According to r2SCAN with HSE06 band edges, a silicon-on-sulfur antisite defect in orthorhombic SrAg2SiS4 (space group I222) (in the growth limit that most favours this defect) has an E_f(q = -2, EF = E_VBM) of 5.27 eV.

At the hybrid DFT (HSE06) level, a complex of an interstitial lithium atom and substitutional barium on the hafnium site in monoclinic hafnia (remark: at or just beyond a band edge in HSE06) shows a trap level Et − Ev (-1/-3) of 5.70 eV and a trap depth Ec − Et (-1/-3) of -0.01 eV.

At the DFT (r2SCAN) level, the (101) surface of CuAlTeSe (space group I212121) (ending in Se over Al, from the bulk band edges) shows a conduction band minimum below the vacuum level of 4.17 eV.

According to r2SCAN with HSE06 band edges, a molybdenum vacancy defect in wolframite-type magnesium molybdate (in the growth limit that most favours this defect) has an E_f(q = +4, EF = E_VBM) of 4.30 eV, an E_f(q = +3, EF = E_VBM) of 4.47 eV, an E_f(q = +2, EF = E_VBM) of 5.01 eV, an E_f(q = +1, EF = E_VBM) of 5.56 eV, an E_f(q = -1, EF = E_VBM) of 9.67 eV and an E_f(q = -2, EF = E_VBM) of 12.47 eV.